* a-Al2O3 slab with 7.2 surface OH per nm², reaction C6H4N3* + H2 → benzotriazole + H* at a full inhibitor layer of benzotriazole (bound by benzotriazole + OH* → C6H4N3* + H2O; 3.6 per nm²), 1.11 nm² cell: r²SCAN+rVV10 (remark: one patch of a glass that a learned potential made; other bonds change too; the slab has a lower form) Bader atomic charge of the Al atom taking part in the reaction, at the transition state 2.58 e